Simulation summary

compound & system & theory & remark & rigid-band electron optical mass along [100] of the dopant-free host at the same carrier concentration [m0] & optical mass for E ∥ b in the rigid-band model of the undoped crystal at matched electron density [m0] & c-axis electron conductivity mass of the pristine host under equivalent rigid-band n-type doping [m0] \\
\hline
MgZnO2 (Pmc21) with Ce replacing 12.5% of the Mg atoms, i.e. 2.6×10²¹ Ce atoms per cm³ & ordered alloy, neutral dopants in a periodic supercell, undoped r2SCAN lattice parameters, without SOC & HSE06 on r2SCAN geometries & this method missed its lab check & 0.567 & 0.584 & 0.574 \\
substitutionally In-doped MgZnO2 (Pmc21), In_Mg on 3.12% of the Mg sites, 6.6×10²⁰ cm⁻³ & ordered alloy, neutral dopants in a periodic supercell, undoped r2SCAN lattice parameters, without SOC & TASK on r2SCAN geometries & the same calculation in HSE06 missed its lab check & 0.446 & 0.473 & 0.458 \\